formula  space group  case  functional  remark  result
Mn4Fe2PbSn  P-4m2  -  PBEsol+DMFT  not the ground state  largest lasting moment of a d shell in the paramagnet 3.172 μB; largest instantaneous moment of a d shell 3.406 μB
Ga4Zn2YCa  Amm2, #38  at the lattice parameters of CaYAu2Ga4  r2SCAN  -  density of states within about 0.2 eV of the Fermi level 0.306 states/eV per atom
Lu2C  R-3m, #166  -  PBEsol  -  volume 19.9 Å³/atom
CoNi3Hf4  Pmmm, #47  -  PET-OMat-S (machine-learned potential)  -  volume 15.9 Å³/atom
Al4RhRu2  R-3m, #166  -  PBEsol  -  bulk modulus 172 GPa
TaBa2O4  I4/mmm, #139  uniaxial strain ε = -1.6% along [001]  r2SCAN  -  mean transverse strain 0.356 %
AlFe2Ti  P4/mmm, #123  ε_biax = -2.25% in the (100) plane  PBEsol+DMFT  -  largest lasting moment of a d shell in the paramagnet 0.324 μB; largest instantaneous moment of a d shell 1.676 μB; mass enhancement of the quasiparticles 1.441
NbZn2  I4/mmm  -  PBEsol  without LO-TO splitting  highest zone-center phonon 216 cm-1
WSn2  Fddd  -  optB88-vdW  doubtful: the average over energy may be far from the value at the Fermi level itself, and can even change the other way  density of states within about 0.4 eV of the Fermi level 0.454 states/eV per atom
LiGe2P3  Cc, #9  -  PET-OMat-S (machine-learned potential)  -  volume 20.8 Å³/atom
In2Sc2C  R-3m, #166  -  r²SCAN+SOC  -  density of states within about 0.2 eV of the Fermi level 0.450 states/eV per atom
Al4Si2SeS  P1, #1  -  HSE06  -  calculated band gap 0.75 eV
MnTa3O8  Cm, #8  -  r2SCAN  not the ground state  formation energy -2.81 eV/atom
ThFe2Si2  I4/mmm  -3.6% uniaxial strain along [100]  PBEsol  -  density of states within about 0.2 eV of the Fermi level 0.652 states/eV per atom; energy relative to the unstrained cell 11.59 meV/atom; uniaxial stress, positive in tension -6.704 GPa
K6O2ClBr  Cmmm, #65  -  HSE06  -  calculated band gap 2.24 eV
CS2  Cmce, #64  -  r²SCAN+D3(BJ)  -  calculated band gap 3.24 eV